Computed values

baddeleyite-type HfO2, defect pair of a substitutional Sr impurity at the Hf site and H at an interstitial site, charge 0, spin 1/2, about C1 symmetry, nucleus: O with 2 Hf at 2.03 to 2.10 Å, 1 O at 2.08 Å and 1 Sr at 2.36 Å, with the most spin / HSE (remark: this charge is never the stable one) / oxygen-17 hyperfine interaction tensor eigenvalue closest to zero 34.5 MHz / ¹⁷O principal hyperfine coupling constant (middle by magnitude) 36.2 MHz / ¹⁷O HFC principal value Aii (greatest in magnitude) -237 MHz / core spin-polarisation contribution to A_iso(¹⁷O) 78.0 MHz
β-Ga2O3 (C2/m), Ca on Ga's site, charge +1, spin 1, on the Ga site with 6 O at a mean 2.00 Å, about C1 symmetry, nucleus: O with 2 Ga at 1.91 to 2.06 Å and 1 Ca at 2.31 Å, with the most spin / HSE / oxygen-17 hyperfine interaction tensor eigenvalue closest to zero 31.9 MHz / ¹⁷O principal hyperfine coupling constant (middle by magnitude) 33.2 MHz / ¹⁷O HFC principal value Aii (greatest in magnitude) -153 MHz / core spin-polarisation contribution to A_iso(¹⁷O) 52.3 MHz
theta-Al2O3, defect pair of a substitutional N impurity at the O site and an Al monovacancy, charge +1, spin 1/2, on the Al site with 4 O at a mean 1.77 Å and the O site with 3 Al at a mean 1.83 Å, about C1 symmetry, nucleus: O with 1 N at 1.20 Å and 2 Al at 2.00 to 2.07 Å, 1.2 Å from the atom with the most spin / HSE / oxygen-17 hyperfine interaction tensor eigenvalue closest to zero 20.2 MHz / ¹⁷O principal hyperfine coupling constant (middle by magnitude) 29.0 MHz / ¹⁷O HFC principal value Aii (greatest in magnitude) -74.3 MHz / core spin-polarisation contribution to A_iso(¹⁷O) 23.3 MHz
monoclinic ZrO2 (P21/c), Cl on O's site next to Ta on Zr's site, charge 0, spin 1, on the O site with 3 Zr at a mean 2.09 Å, about C1 symmetry, nucleus: O with 1 Ta at 2.10 Å and 3 Zr at 2.14 to 2.27 Å, 2.1 Å from the atom with the most spin / HSE / oxygen-17 hyperfine interaction tensor eigenvalue closest to zero 1.30 MHz / ¹⁷O principal hyperfine coupling constant (middle by magnitude) -5.81 MHz / ¹⁷O HFC principal value Aii (greatest in magnitude) 6.49 MHz / core spin-polarisation contribution to A_iso(¹⁷O) 2.21 MHz